Sc5As4Se(110) surface in I4/m, 18.1 Å thick film by LDA -> density of states within about 0.2 eV of the Fermi energy 0.252 states/eV per atom
Mg2Pd2Ga3 in C2/m, (001) surface, 12.4 Å film by r2SCAN+SOC (remark: doubtful) -> density of states within about 0.2 eV of the Fermi energy 0.333 states/eV per atom
Nb5In2 in C2/m by r²SCAN -> density of states within about 0.2 eV of the Fermi energy 0.838 states/eV per atom
Sc4Ru3Co(100) surface in I4/mmm, 4.4 Å thick film by r²SCAN -> density of states within about 0.2 eV of the Fermi energy 0.734 states/eV per atom, spin polarisation near the Fermi level -27.87 %, maximum local spin moment 1.901 Bohr magnetons
AgZnGa(100) surface in I4mm, 12.1 Å thick film by PBEsol+D3(BJ) (remark: doubtful) -> density of states within about 0.2 eV of the Fermi energy 0.257 states/eV per atom
WReSe4 in Pmmn, 2D slab, thickness of 3 layers by r2SCAN+D3(BJ) -> density of states within about 0.2 eV of the Fermi energy 0.408 states/eV per atom
Nb5Mo4(100) surface in I4/mmm, 14.4 Å thick film by r²SCAN -> density of states within about 0.2 eV of the Fermi energy 0.820 states/eV per atom
Ti2Ru in Cmcm, (110) surface, 8.9 Å film by r2SCAN+SOC -> density of states within about 0.2 eV of the Fermi energy 0.916 states/eV per atom
heazlewoodite (Ni3S2), (0001)-oriented surface, 4.7 Å thick film by r²SCAN -> density of states within about 0.2 eV of the Fermi energy 1.161 states/eV per atom
Zr4GeC2As in P-6m2 by HSE03 -> density of states within about 0.2 eV of the Fermi energy 0.323 states/eV per atom
Fr2TaCl6 in Fm-3m by r²SCAN -> density of states within about 0.2 eV of the Fermi energy 1.327 states/eV per atom
Sc4TiN5 in I4/mmm by PBEsol -> density of states within about 0.2 eV of the Fermi energy 0.157 states/eV per atom, VRH shear modulus G 176.1 GPa, Young's modulus (Voigt–Reuss–Hill average) 419.6 GPa, elastic stiffness constant C11 458.5 GPa, elastic stiffness constant C12 114.1 GPa, elastic stiffness constant C13 107.7 GPa